At the RPBE level, interstitial N in the Σ9 (221)[11̄0] symmetric tilt GB of CsCl-structure RuAl (1 solute atom per 0.80 nm²) (remark: not checked against measurements) shows a segregation energy from an interstitial site in bulk RuAl (negative if bound) (most stable site) of -0.65 eV.